{"formula": "reaction Al(C2H5)2(Cp)* → Al(C2H5)(Cp)* + C2H5* on Al/Sc-terminated Al3Sc(111)", "xc": "harmonic transition-state theory on RPBE//rev-vdW-DF2", "remark": "the reactant is unbound in this method, so this means little", "log10 of the forward rate coefficient in s⁻¹ at 200 °C": 10.9, "log10 of the forward rate coefficient in s⁻¹ at 300 °C": 11.3, "log10 of the forward rate coefficient in s⁻¹ at 400 °C": 11.6}
{"formula": "the reaction CNH* → NH* + C* on Al/Rh-terminated RhAl(110)", "xc": "r2SCAN+rVV10//rev-vdW-DF2", "remark": "the same calculation in rev-vdW-DF2 missed its lab check", "forward barrier Ea,fwd, referenced to the adsorbed reactant [eV]": 1.97}
{"formula": "an isolated pair of neutral C and In atoms", "case": "lowest electronic state found, spin-unrestricted", "xc": "scalar-relativistic r2SCAN", "expectation value of S² at a separation of 0.45 Å": 0.76, "expectation value of S² at a separation of 0.5 Å": 0.76, "expectation value of S² at a separation of 0.6 Å": 0.76, "expectation value of S² at a separation of 0.7 Å": 0.76, "expectation value of S² at a separation of 0.8 Å": 0.76, "expectation value of S² at a separation of 0.9 Å": 0.75}
{"formula": "F-43m InAs containing 5.6×10²⁰ cm⁻³ of Se_As defects (3.12% of As sites)", "case": "periodic impurity array (q = 0), undoped r2SCAN+rVV10 latt. params., w/o SOC", "xc": "TASK on r2SCAN geometries", "remark": "the same calculation in HSE06 missed its lab check; the sampled k-points may miss some valleys", "εF − εv [eV]": 1.902, "upward shift of the absorption onset energy [eV]": 1.373, "conduction-electron optical mass m_opt [mₑ]": 0.266, "plasma energy Ep without background dielectric screening [eV]": 1.70}
{"formula": "2×1-reconstructed Si(100) with each dimer atom terminated by one H", "case": "reaction Si-H* + SiPh(OMe)3 → Si-SiPh(OMe)2* + MeOH (ligand exchange on a hydrogen-ended surface), 1.18 nm² supercell", "xc": "r2SCAN+rVV10", "formed Si-Si bond length in the final state (FS) [Å]": 2.35}
{"formula": "the reaction SiHCl* → SiH* + Cl* on Ir(111)", "xc": "r2SCAN+rVV10//rev-vdW-DF2", "remark": "not checked against measurements", "reaction energy E_rxn, non-interacting separate adsorbates [eV]": -0.33}
{"formula": "the reaction CoCp(CO)2* → Co(cyclo[CCHCHCHCH])(CO)2* + H* on Si-terminated CoSi2(111) precovered with 16.1 Si per nm²", "case": "1.49 nm² cell", "xc": "RPBE//rev-vdW-DF2", "remark": "the barrier may be too high, as the path starts above the reactants' lowest state; the barrier may be too low, as DFT didn't follow the whole path", "transition-state energy relative to the gas-phase reactant [eV]": 1.33}
{"formula": "orthorhombic LaPtAl", "sg": "Pnma, No. 62", "case": "r2SCAN-relaxed structure, b < a < c", "xc": "r2SCAN+SOC + Boltzmann transport with a constant relaxation time", "remark": "the same calculation in r2SCAN missed its lab check on Hall coefficients for a constant mean free path; the mean Hall coefficient's sign depends on the scattering that is assumed", "ordinary RH (B ∥ a, B → 0, 295 K) [×10⁻¹⁰ m³/C]": 6.22, "ordinary RH at 295 K (H ∥ b, low-field limit, negative if electron-like) [×10⁻¹⁰ m³/C]": -2.61, "RH (ordinary, B → 0, B ∥ c, T = 295 K, negative if electron-like) [×10⁻¹⁰ m³/C]": 8.75, "direction-averaged ordinary low-field Hall coefficient RH at 295 K (negative for electrons) [×10⁻¹⁰ m³/C]": 4.12}
{"formula": "reaction 2 Ru(chd)(CO)3(g) + 3/2 Si2H6(g) → Ru2Si3(s) + 2 C6H6(g) + 6 CO(g) + 13/2 H2(g)", "case": "chd: 1,3-cyclohexadiene", "xc": "optB88-vdW//rev-vdW-DF2", "remark": "this method missed its lab check, putting depositions too far uphill", "electronic energy of reaction [eV]": 1.65, "thermodynamic driving force as ΔG of reaction at 200 °C, each gas at 1 bar [eV]": -5.90, "thermodynamic driving force as ΔG of reaction at 300 °C, each gas at 1 bar [eV]": -7.28, "thermodynamic driving force as ΔG of reaction at 400 °C, each gas at 1 bar [eV]": -8.65}
{"formula": "gaseous GaH2(PH3)", "case": "name: dihydrido(phosphine)gallium", "xc": "ωB97M-V//ωB97X-D3(BJ)", "Ga 4p character of the excess-electron orbital in the relaxed anion [%]": 53, "Ga 4s character of the excess-electron orbital in the relaxed anion [%]": 23, "H 1s character of the excess-electron orbital in the relaxed anion [%]": 17, "rms radius of the added electron's orbital at the anion equilibrium geometry [Å]": 2.1}
{"formula": "dissociation of SiHClBrI into SiClBrI and H in the gas phase", "xc": "PBE0-D3(BJ)//ωB97X-D3(BJ)", "remark": "not checked against measurements", "dissociation energy at 0 K [eV]": 3.50}
{"formula": "nitrided SiO2/4H-SiC(11-20)", "case": "Si atom (bonded to 1 O at 1.65 Å, 1 N at 1.79 Å and 2 C at 1.80 to 1.92 Å; 1.8 Å from the defect's centre; 0.7 Å into the 4H-SiC from the interface) at a C dangling bond (backed by three Si) (charge -1; 0.7 Å into the 4H-SiC from the interface) in a stack", "xc": "hybrid DFT (HSE06)", "remark": "one small model of the interface", "net charge on Si from ground-state IAO population analysis [e]": 1.35}